Simulation summary

## V2CoPd (P4/mmm)
MS-PBEl results
remark: doubtful: it includes the strain energy of another functional's geometry
E_f: -0.24 eV/atom

## Pb2Ca2Te3S (I4/mmm)
MACE-MPA-0 (machine-learned potential) results
E_f: -1.07 eV/atom

## Al3InN2As2 (P3m1)
HSE06 results
remark: doubtful: it includes the strain energy of another functional's geometry
E_f: -0.35 eV/atom

## AuK2I5 (C2/m)
vdW-DF-cx results
remark: doubtful: it includes the strain energy of another functional's geometry
E_f: -1.13 eV/atom

## SnAu2Ba (R-3m)
r2SCAN results
E_f: -0.61 eV/atom

## MoTaSi (Ima2)
PBEsol results
E_f: -0.49 eV/atom

## ScIn3GaN5 (Imm2)
r2SCAN results
E_f: -0.51 eV/atom

## Si5C3Sn2 (Cm)
r2SCAN results
E_f: 0.31 eV/atom

## Ti3Sc (Cmcm)
r2SCAN results
E_f: 0.06 eV/atom

## AgPt3La2Si4 (P-4m2)
rVV10 results
E_f: -0.87 eV/atom

## AlGa4N3P2 (C2)
r2SCAN results
remark: doubtful: it includes the strain energy of another functional's geometry
E_f: -0.56 eV/atom

## ScAcTeO6 (P312)
LDA results
remark: doubtful: it includes the strain energy of another functional's geometry
E_f: -2.88 eV/atom

## PdNb2S4Se2 (C2/m), sheet, 1 layer
rVV10 results
E_f: -0.76 eV/atom

## PdScY (P-62m)
r2SCAN+SOC results
remark: doubtful: it includes the strain energy of another functional's geometry
E_f: -0.66 eV/atom

## Al3Rh8Mg4Si (Pm-3m)
HSE06 results
E_f: -1.07 eV/atom

## TaV4Pd (Cmmm)
PBEsol results
E_f: -0.08 eV/atom

## Sn2Se3Te (Pm), sheet, layer number N = 1
rVV10 results
E_f: -0.12 eV/atom

## ZnSnS2 (Cm)
rVV10 results
remark: doubtful: it relaxed to a cell whose proportions differ from the given one's by over 8%
E_f: -0.58 eV/atom

## Hf2As (P-62m)
r2SCAN results
E_f: -0.81 eV/atom

## Ti2AlO5 (Cmcm)
r2SCAN+D3(BJ) results
E_f: -3.27 eV/atom

## SnZnGeO5 (C2/c)
LAK results
remark: doubtful: it includes the strain energy of another functional's geometry
E_f: -1.89 eV/atom

## Al4GaN5 (Immm)
LAK results
remark: doubtful: it includes the strain energy of another functional's geometry
E_f: -1.12 eV/atom

## In2SeS (P6_3mc), sheet, layer number N = 1
r2SCAN+D3(BJ)-ATM+SOC results
E_f: -0.66 eV/atom

## CaKAs (P4/nmm)
PBEsol results
E_f: -0.84 eV/atom

## Ga2Ti6Se (Fm-3m)
PBEsol results
E_f: -0.34 eV/atom

## SnNbHf (I4/mmm)
SevenNet-0 (machine-learned potential) results
E_f: -0.31 eV/atom

## Pt8Ta (I4/mmm)
PET-OMAD-S (machine-learned potential) results
E_f: -0.44 eV/atom

## TiTa (P4/nmm)
vdW-DF3-opt1 results
E_f: 0.06 eV/atom

## Ni4MoTa5Ru6 (Fmm2)
HSE06 results
remark: doubtful: it includes the strain energy of another functional's geometry
E_f: -0.02 eV/atom

## PdYMg2 (Cmcm)
PET-OMat-S (machine-learned potential) results
E_f: -0.52 eV/atom

## NiSrGe2 (R-3m)
LDA results
remark: doubtful: it includes the strain energy of another functional's geometry
E_f: -0.57 eV/atom

## Zn4Au5Ge (P4/mmm)
PBEsol results
E_f: -0.15 eV/atom